DFT results

α-cristobalite SiO2(101) surface with 4.9 single silanol groups per nm², band of the rock of CH2 bonded to C and Mo (one mode per cell) at the reacting site after the step O-MoCl4* + AlEt3 → O-MoEtCl3* + AlEt2Cl (earlier: MoCl5 binds at O-H and loses Cl as HCl), 1.6 nm² cell by DFT (PBEsol) (remark: such values missed their lab check in r2SCAN+rVV10; another conformer than in r2SCAN+rVV10; the product may have lower forms) → harmonic wavenumber 667 cm-1